First-principles data

Sr2Pd4InSn (P-3m1) was studied in DFT-r2SCAN, where its CIELAB lightness L* equals 76, its CIE a* equals -3, its colour coordinate b* equals 12 and its CIELAB chroma C* equals 12.

MgMnV2O6 (C2/c) was studied in r²SCAN+U, where its N_v at 300 K equals 9.4e+19 cm^-3, its VB1–VB2 splitting in the spin channel of the VBM equals 0.10 eV and its ΔE to VB top of opposite spin equals 2.69 eV.

Within DFT-r2SCAN, Cu1 Ni2 Rh1 Sc4 (R-3m) is found to have an absolute value of the nuclear quadrupole coupling constant of copper of 0.606 MHz and a frequency of the uppermost Cu NQR line of 0.303 MHz.

suredaite (PbSnS3) was studied in r²SCAN+rVV10, where its formation energy from the elements equals -0.60 eV per atom.